Simulation summary

HI adsorbed on Ru(0001) precovered with 0.6 cymene per nm², 1.59 nm² cell, cymene: p-cymene
functional: RPBE//rev-vdW-DF2
remark: the same calculation in rev-vdW-DF2 missed its lab check on clean surfaces; an adsorbed state may be short-lived
Ead (negative = bound): -0.09 eV

zinc-blende cadmium telluride [No. 216], Cd-on-Te antisite defect (CdTe), charge 0, atom: Cd with 4 Cd at 2.83 to 2.90 Å, part of the defect
functional: HSE06 ΔSCF on r2SCAN geometries
remark: such values missed their lab check, which had only other elements
Cd 3d core-level binding energy shift from the defect-free crystal: 0.21 eV

amorphous In-Zn oxide (In:Zn = 2:1), In atom (bonded to 6 O at 2.09 to 2.40 Å), defect-free, quenched sample 5
functional: HSE06 on r2SCAN geometries
remark: such values missed their lab check, which had only other elements; a learned potential made the glass
¹¹⁵In NQCC (C_Q): 175 MHz

tetragonal P42/nmc ZrO2 co-doped with Ta on 6.25% of cation sites and N on 3.12% of anion sites, stress-free, one quasi-random Zr30Ta2O62N2 cell
functional: r2SCAN
remark: the same calculation in r2SCAN+rVV10 missed its lab check
ΔE vs. Pca2_1: 29.5 meV per formula unit

non-crystalline In–Ga–Zn oxide with [In]:[Ga]:[Zn] = 1:4:1, O atom (bonded to 3 Ga; 3.33 Å from the defect) at interstitial H (charge -1; as a hydroxyl; nearest metals Zn at 2.4 Å, Ga at 2.4 Å, Ga at 2.4 Å, Ga at 2.5 Å and Ga at 2.7 Å)
functional: HSE06 on r2SCAN geometries
remark: such values missed their lab check; a learned potential made the glass; metals trap two of the electrons, and in HSE06 such forms are almost never as stable as charge +1; includes a lasting rearrangement of the glass
¹⁷O C_Q: 5.55 MHz

polar orthorhombic (Pca21) Hf0.5Zr0.5O2 with Ge on 3.12% of the cation sites and Ce on 3.12% of the cation sites, stress-free, one quasi-random Hf15Zr15GeCeO64 cell, single domain, axis 1 the long one and 3 along the polarization as counted from fluorite
functional: r2SCAN+rVV10
remark: not checked against measurements
elastic stiffness coefficient c11 (Voigt notation): 360 GPa
elastic stiffness coefficient c22 (Voigt notation): 392 GPa
elastic stiffness coefficient c33 (Voigt notation): 385 GPa
elastic stiffness coefficient c23 (Voigt notation): 132 GPa
elastic stiffness coefficient c13 (Voigt notation): 109 GPa
elastic stiffness coefficient c12 (Voigt notation): 141 GPa

α-cristobalite SiO2(101) with 4.9 single silanols per nm², band of the symmetric C-H stretch of CH3 bonded to Ga (2 modes per cell) at the reacting site after the step O-SiMe3* + GaMe3 → O-GaMe2* + SiMe4 (earlier: SiMe3(NMe2) binds at O-H and loses NMe2 as HNMe2), 1.6 nm² cell
functional: PBEsol
remark: not checked against measurements; the product may have lower forms
infrared intensity per cell for polarization perpendicular to the surface: 1.9 km/mol

hexagonal lanthanum(III) oxide, Al replacing La (AlLa), charge -1, Cs but nearly C3v symmetry, local vibrational mode: the 2nd highest of 4
functional: PBEsol at r2SCAN's lattice
remark: its lab check passed, but had no case like this
harmonic frequency ω: 655 cm^-1

amorphous InZnO_x (In/Zn = 1/1), In atom (bonded to 5 O; 3.36 Å from the defect) at an O vacancy holding one H (charge -1; as H on metal; the missing O was bonded to 1 In and 2 Zn; nearest metals Zn at 1.8 Å, In at 2.4 Å, Zn at 2.4 Å, In at 3.4 Å and Zn at 3.7 Å)
functional: r2SCAN
remark: not checked against measurements; a learned potential made the glass; it may ionize in a larger cell; metals trap two of the electrons, and in HSE06 such forms are almost never as stable as charge +1; without the cell's charged background, about 0.2 eV higher per unit of positive charge; with the core hole its sign may differ
initial-state In 1s core-level shift (CLS) from the mean In binding energy in the defect-free film: -0.09 eV
initial-state In 1s core-level binding energy shift relative to the same atom in the defect-free structure: -0.12 eV

amorphous InGaO_x (In/Ga = 1/2), Ga atom (neighbours O at 1.85, 1.85, 1.87 and 1.90 Å; nearest metal In at 2.97 Å; 3.08 Å from the defect) at an O vacancy holding one H (charge 0; as H on metal; the missing O was bonded to 3 Ga; nearest metals Ga at 1.6 Å, Ga at 2.2 Å, Ga at 2.6 Å, Ga at 2.8 Å and Ga at 3.1 Å)
functional: HSE06 on r2SCAN geometries
remark: a learned potential made the glass; this form is never the stable one in HSE06
site-projected s spin magnetisation (PAW sphere): 0.001 electrons
α minus β p-electron population in the atom's PAW sphere: 0.001 electrons
d spin density integrated over the atom's PAW sphere: 0.000 electrons

aqueous oxidation of the Ge-Si bond of GeH2-Si on an edge of a ten-atom cage cut from silicon and capped with H, as on a (100) face, with Si elsewhere (a cluster model of SiGe) by H2O2, 3 further explicit waters, etchant at 1 mol/L, multistep oxidation
functional: ωB97M-V/C-PCM//B3LYP-D4
remark: this method missed its lab check
Gibbs energy change ΔG for forming the prereaction complex from the separated reactants at 25 °C: 35.8 kJ/mol
ΔG(INT) vs. separated reactants (bond intact, 25 °C): 108.9 kJ/mol
Gibbs energy of the second transition state relative to the separated reactants (Ge-O forms, Ge-Si breaks, O-O breaks and H transfer, 25 °C): 143.8 kJ/mol
ΔG(separated reactants → product complex) at 25 °C: -369.3 kJ/mol

amorphous InGaZnO4 with 6.9 OH per nm², band of the O-H stretch of hydrogen-bonded OH bonded to Ga and In (the higher in wavenumber of 2 such; one mode per cell) at the reacting site before the step O-H* + O-SiH2(NEt2)* → (O)2SiH2* + HNEt2 (earlier: SiH2(NEt2)2 binds at O-H and loses NEt2 as HNEt2), 1.2 nm² cell
functional: PBEsol
remark: one small patch, and a learned potential made the glass
mean length of the bonds involved in the stretch: 0.999 Å

m-zirconium oxide, complex formed by N replacing O and Sc replacing Zr (NO–ScZr), charge -1, spin 1/2, on the O site with 4 Zr at a mean 2.21 Å, about C1 symmetry, nucleus: N with 3 Zr at 2.15 to 2.21 Å and 1 Sc at 2.56 Å, part of the defect and with the most spin
functional: PBEsol on HSE06 geometries
remark: this charge is never the stable one
isotropic hyperfine parameter A_iso of ¹⁴N: 12.9 MHz
dipolar hyperfine coupling T of ¹⁴N (A∥ = A_iso + 2T): 30.9 MHz
CQ(¹⁴N): 5.50 MHz
Voronoi spin population of the atom: 0.706 electrons

(001) superlattice composed of the perovskites SrZrO3 and BaZrO3, 1 and 1 cation planes in turn, stress-free
functional: r2SCAN+rVV10
remark: not checked against measurements
ΔE vs. 0.5 SrZrO3 (perovskite) + 0.5 BaZrO3 (perovskite): 56.9 meV per formula unit

2D heterojunction of monolayer PtSe2 and polar α-In2Se3-structured monolayer In2Te3, 2×2 on √3×√3 cells, rotated by 30°, the polar layer strained to fit, as the polar layer's dipole switches from away from PtSe2 to toward it
functional: optB86b-vdW
remark: not checked against measurements
change in the vacuum-to-vacuum electrostatic potential difference, Δ(φ_above − φ_below): 1.602 V
ΔCBO (PtSe2 CBM − polar-layer CBM): -0.913 eV
average ESP shift at PtSe2 sites relative to polar-layer sites: 0.761 V

GaAl3P4 [P-43m], Li on Al's site, an ordered alloy
functional: r2SCAN with HSE06 band edges
remark: a further charge may be stable
maximum stable charge state: 4 e
lower limit of the stable charge states: -2 e